Simulation summary

We ran r2SCAN molecular dynamics on one impact of a neutral 25 eV He atom on clean W(100) (incident along the normal, on a line that passes 1.81 Å from W at the top and 1.89 Å from W at the top, slab at 0 K, depths below the host's highest atom, negative above it) (remark: the total energy wasn't well conserved; one trajectory, not a mean) and found that its ΔE_pot(t = 12.2 fs) is 8.61 eV, its ΔE_pot(t = 14.5 fs) is 8.37 eV, its ΔE_pot(t = 24.6 fs) is 23.55 eV, its ΔE_pot(t = 38.6 fs) is 7.70 eV, its ΔE_pot(t = 75.2 fs) is 14.64 eV and its ΔE_pot(t = 122.8 fs) is 17.82 eV.
When the recoil ejection of OH from the surface of 2×1-reconstructed Si0.5Ge0.5(100) with one H on each dimer atom, modified by adding O at 13.1 per nm² (kick along the outward normal to the group OH as a whole, which has 1 O-Si bond to the surface and whose O lies 0.26 Å below the highest atom, 1.22 nm² cell at 0 K, one trajectory after a recoil of 7.268 eV) is calculated with r2SCAN molecular dynamics, the ΔE_pot(t = 6.23 fs) is 1.88 eV, the ΔE_pot(t = 13.83 fs) is 3.84 eV, the ΔE_pot(t = 22.8 fs) is 5.10 eV, the ΔE_pot(t = 34.8 fs) is 5.67 eV, the ΔE_pot(t = 49.8 fs) is 5.84 eV and the ΔE_pot(t = 66.3 fs) is 6.15 eV.
We ran r2SCAN molecular dynamics on one impact of a neutral 35 eV Ar atom on clean MgO(100) (incident along the normal, aimed at a point 0.1 Å from the highest atom, which is O, on a line that passes 0.09 Å from O at the top and 0.10 Å from Mg 2.1 Å below the top, slab at 0 K, depths below the host's highest atom, negative above it) (remark: the total energy wasn't well conserved; one trajectory, not a mean) and found that its ΔE_pot(t = 1 fs) is -0.03 eV, its ΔE_pot(t = 6 fs) is 0.09 eV, its ΔE_pot(t = 11 fs) is 1.25 eV, its ΔE_pot(t = 16.3 fs) is 7.41 eV, its ΔE_pot(t = 19.9 fs) is 12.31 eV and its ΔE_pot(t = 23.9 fs) is 15.45 eV.
When one impact of a neutral 25 eV Cl atom on reconstructed clean β-Si3N4(0001) (incident along the normal, on a line that passes 1.78 Å from N 0.8 Å below the top and 0.46 Å from Si 1.9 Å below the top, slab at 0 K, depths below the host's highest atom, negative above it) is calculated with r2SCAN molecular dynamics (remark: one trajectory, not a mean), the ΔE_pot(t = 0.8 fs) is -0.37 eV, the ΔE_pot(t = 6.1 fs) is -0.63 eV, the ΔE_pot(t = 11.4 fs) is -0.74 eV, the ΔE_pot(t = 16.8 fs) is 0.87 eV, the ΔE_pot(t = 22.8 fs) is 9.82 eV and the ΔE_pot(t = 25 fs) is 13.72 eV.
When the recoil ejection of Ga(OH) from the surface of GaN(10-10) with every top-layer Ga capped by one OH group and every top-layer N capped by one H (kick along the outward normal to the group Ga(OH) as a whole, which has 3 Ga-N bonds to the surface and whose Ga lies 2.15 Å below the highest atom, 0.99 nm² cell at 0 K, one trajectory after a recoil of 12.06 eV) is calculated with r2SCAN molecular dynamics, the ΔE_pot(t = 139.3 fs) is 8.72 eV.
We ran r2SCAN molecular dynamics on the recoil ejection of Mo from the surface of initially clean Mo(110) with 1.2 N atoms added per nm² (kick along the outward normal to the Mo atom, which has 10 Mo-Mo and 1 Mo-N bonds to the surface and lies 1.10 Å below the highest atom, 0.84 nm² cell at 0 K, one trajectory after a recoil of 9.643 eV) and found that its ΔE_pot(t = 109.72 fs) is 6.98 eV, its ΔE_pot(t = 137.79 fs) is 7.72 eV, its ΔE_pot(t = 177.09 fs) is 7.94 eV and its ΔE_pot(t = 233.23 fs) is 7.99 eV.
We ran r2SCAN molecular dynamics on the recoil ejection of F from the surface of AlN(0001) with three F for every four top Al atoms (kick along the outward normal to the F atom, which has 1 F-Al bond to the surface and is outermost, 1.00 nm² cell at 0 K, one trajectory after a recoil of 8.022 eV) (remark: the fragment may still share charge with the slab where its flight was stopped) and found that its ΔE_pot(t = 6.18 fs) is 1.53 eV, its ΔE_pot(t = 13.32 fs) is 3.27 eV, its ΔE_pot(t = 20.29 fs) is 4.38 eV, its ΔE_pot(t = 30.09 fs) is 5.40 eV and its ΔE_pot(t = 41.41 fs) is 5.96 eV.
We ran r2SCAN molecular dynamics on one impact of a neutral 25 eV Xe atom on initially bare Si(100), with buckled dimers (p(2×2)), after adding 13.5 F per nm² (incident along the normal, aimed at a point 0.1 Å from the highest Si atom, on a line that passes 1.30 Å from F 0.8 Å above the top and 1.50 Å from F 0.6 Å above the top, slab at 0 K, depths below the host's highest atom, negative above it) (remark: one trajectory, not a mean) and found that its ΔE_pot(t = 1.3 fs) is -0.03 eV, its ΔE_pot(t = 11.6 fs) is 0.10 eV, its ΔE_pot(t = 22.4 fs) is 1.19 eV, its ΔE_pot(t = 33.8 fs) is 4.85 eV, its ΔE_pot(t = 44.3 fs) is 8.97 eV and its ΔE_pot(t = 49.6 fs) is 9.90 eV.
We ran r2SCAN molecular dynamics on one impact of a neutral 25 eV Ar atom on bare monoclinic HfO2(-111) (incident at 30° from the normal, on a line that passes 0.55 Å from Hf 1.2 Å below the top and 1.68 Å from O 0.6 Å below the top, slab at 0 K, depths below the host's highest atom, negative above it) (remark: one trajectory, not a mean) and found that its ΔE_pot(t = 121.5 fs) is 8.51 eV.
We ran r2SCAN molecular dynamics on one impact of a neutral 25 eV Xe atom on single-layer WSe2 (incident along the normal, aimed at a point 0.1 Å from the highest W atom, on a line that passes 1.84 Å from Se at the top and 1.87 Å from Se at the top, slab at 0 K, depths below the host's highest atom, negative above it) (remark: one trajectory, not a mean) and found that its ΔE_pot(t = 1.3 fs) is -0.03 eV, its ΔE_pot(t = 11.6 fs) is 0.06 eV, its ΔE_pot(t = 22.3 fs) is 0.81 eV, its ΔE_pot(t = 33.5 fs) is 3.92 eV, its ΔE_pot(t = 46.2 fs) is 11.49 eV and its ΔE_pot(t = 52.7 fs) is 14.75 eV.
We ran r2SCAN molecular dynamics on one impact of a neutral 50 eV Ar atom on rearranged form of amorphous Al2O3 with F (incident along the normal, aimed at a point 0.1 Å from the middle of the widest gap between the top atoms, on a line that passes 0.39 Å from Al 1.4 Å below the top and 1.55 Å from O 0.9 Å below the top, slab at 0 K, depths below the host's highest atom, negative above it) (remark: one trajectory, not a mean; a learned potential made the glass) and found that its ΔE_pot(t = 0.8 fs) is -0.03 eV, its ΔE_pot(t = 5 fs) is -0.02 eV, its ΔE_pot(t = 9.2 fs) is 0.43 eV, its ΔE_pot(t = 13.4 fs) is 3.50 eV, its ΔE_pot(t = 18.6 fs) is 23.59 eV and its ΔE_pot(t = 19.6 fs) is 25.35 eV.
When one impact of a neutral 50 eV Ar atom on clean Cu(111) (incident at 30° from the normal, on a line that passes 0.44 Å from Cu at the top and 1.77 Å from Cu at the top, slab at 0 K, depths below the host's highest atom, negative above it) is calculated with r2SCAN molecular dynamics (remark: one trajectory, not a mean), the ΔE_pot(t = 0.8 fs) is -0.03 eV, the ΔE_pot(t = 5 fs) is -0.02 eV, the ΔE_pot(t = 9.2 fs) is 0.11 eV, the ΔE_pot(t = 13.4 fs) is 0.69 eV, the ΔE_pot(t = 17.7 fs) is 4.15 eV and the ΔE_pot(t = 22.5 fs) is 27.60 eV.